{"formula": "α-quartz SiO2", "sg": "P3221", "case": "interstitial Si, charge +1, spin 1/2, about C1 symmetry, nucleus: O with 2 Si at 1.60 to 1.64 Å, 2.78 Å from the atom with the most spin", "xc": "r2SCAN on HSE06 geometries", "remark": "the state is in doubt; in a test radical the isotropic part was over 25% off the all-electron value", "isotropic hyperfine interaction with the oxygen-17 nucleus [MHz]": -38.8, "oxygen-17 anisotropic hyperfine constant b, defined by A∥ = a + 2b [MHz]": -7.84}
{"formula": "θ-Al2O3", "case": "Al monovacancy (V_Al), charge +2, spin 3/2, on the Al site with 4 O at a mean 1.77 Å, about C1 symmetry, nucleus: O with 3 Al at 1.76 to 1.84 Å, 7.68 Å from the atom with the most spin", "xc": "PBEsol on HSE06 geometries", "remark": "a lower, rearranged state exists; the state is in doubt; the ground state is unsure", "isotropic hyperfine interaction with the oxygen-17 nucleus [MHz]": -2.46, "oxygen-17 anisotropic hyperfine constant b, defined by A∥ = a + 2b [MHz]": -2.65, "nuclear quadrupole coupling constant of ¹⁷O [MHz]": 3.45, "net unpaired spin inside the atomic Voronoi polyhedron [electrons]": 0.047}
{"formula": "monoclinic HfO2", "case": "C incorporated on the O sublattice (C_O), charge +1, spin 1/2, on the O site with 3 Hf at a mean 2.08 Å, about C1 symmetry, nucleus: O with 3 Hf at 2.04 to 2.10 Å, 2.76 Å from the atom with the most spin", "xc": "r2SCAN on HSE06 geometries", "remark": "in a test radical the isotropic part was over 25% off the all-electron value", "isotropic hyperfine interaction with the oxygen-17 nucleus [MHz]": -12.6, "oxygen-17 anisotropic hyperfine constant b, defined by A∥ = a + 2b [MHz]": -4.68}